DFT results

Formula & Symmetry & System & Theory & Remark & Electron effective mass m* [m0] \\
\hline
O7 Si2 V2 & Fd$\bar{3}$m & - & rSCAN & - & 1.49 \\
Au2 Ge1 Hg1 S2 Te2 & C2 & - & DFT-r2SCAN & - & 0.25 \\
F4 H1 Li5 & R$\bar{3}$m & +1.5% biaxial strain in the (0001) plane & SG4 & - & 0.73 \\
indium telluride chloride & C2/m & - & r2SCAN+rVV10 & doubtful: the cells may differ in a second way, such as a distortion that only some of them made, so their differences needn't come from the stated change & 0.47 \\
ordered SrCaSi$_{0.5}$Ge$_{0.5}$ & Imma & +3% biaxial strain in the (001) plane & DFT-r2SCAN & - & 0.34 \\
Cd3 Mg1 Se5 Te1 Zn2 & Cm & +0.75% shear strain between [100] and [010] & DFT-PBEsol & - & 0.08 \\
SbS2 & C2/m & +3% biaxial strain in the (001) plane & rev-vdW-DF2 & - & 0.48 \\
C$_{32}$H$_{22}$O$_2$ & P2$_1$/c & at 2 GPa & r2SCAN+D3(BJ) & - & 1.21 \\
Cl4 H2 Si2 & P2$_1$/c & - & DFT-HSE06 & doubtful & 1.68 \\
Ca3 N3 Nb1 & Cmcm & - & DFT-r2SCAN & doubtful & 0.78 \\
Cd1 Mg4 O6 Zn1 & C2 & - & DFT-PBEsol & - & 0.28 \\
GaS & R-3m & +2% biaxial strain in the (10-10) plane & r2SCAN+rVV10 & doubtful & 0.54 \\
As1 F5 Fr2 O1 & I4mm & -1.6% uniaxial strain along [110] & DFT-PBEsol & - & 0.75 \\
Mg2ZrTiO6 & R3 & -1.2% biaxial strain in the (11-20) plane & DFT-r2SCAN & doubtful & 4.52 \\
Ge1 Hf2 O8 Zr1 & Cmmm & - & DFT-PBEsol & - & 0.68 \\
C$_8$H$_6$Br$_2$N$_2$ & Pca2$_1$ & - & rVV10 & - & 1.58 \\
C$_{34}$H$_{16}$ & P2$_1$/c & - & HSE06+D3 & - & 1.31 \\
triclinic disilver dimolybdate & - & +1% biaxial strain in the (100) plane & DFT-HSE06 & - & 2.16 \\
Al4 As3 Ga2 P3 & Cm & - & DFT-PBEsol & doubtful & 0.34 \\
Pb3CdSSe3 & Imm2 & +2% uniaxial strain along [100], other dimensions held & rVV10 & doubtful & 0.23 \\
C$_7$H$_4$Cl$_2$O & P2$_1$ & -3% biaxial strain in the (001) plane & rVV10 & - & 2.98 \\
chrysene (C$_{18}$H$_{12}$) & - & at 0.5 GPa & rVV10 & - & 1.19 \\
Ba2 Br1 Na1 O6 & Fm$\bar{3}$m & - & DFT-PBEsol & - & 0.46 \\
C$_4$H$_5$N$_3$O$_2$ & P1 & at 8 GPa & r2SCAN+D3(BJ)-ATM & doubtful & 1.98 \\
O1 Sc1 Si1 & R$\bar{3}$m & - & MS1 & - & 0.85 \\
LiTaO3 & Cmmm & - & EV93 & - & 0.54 \\
Ga1 In1 O3 & Cmc2$_1$ & +1% biaxial strain in the (010) plane & rev-vdW-DF2 & - & 0.20 \\
Ag2 Ba1 S3 Se1 Si1 & Cmm2 & - & DFT-r2SCAN & - & 0.24 \\
CuBiSeTe & R-3m & - & r2SCAN+D3(BJ) & - & 0.12 \\
ordered TiGe$_{0.5}$Si$_{0.5}$O$_4$ & I$\bar{4}$ & on the lattice of Hf2GeSiO8 & DFT-PBEsol & doubtful & 2.52 \\
C$_{23}$H$_{12}$F$_3$NO$_6$Te$_4$ & P$\bar{1}$ & - & HSE06+D3(BJ) & doubtful & 4.38 \\
Li1 Se2 V1 & R3m & - & mBJ & - & 1.00 \\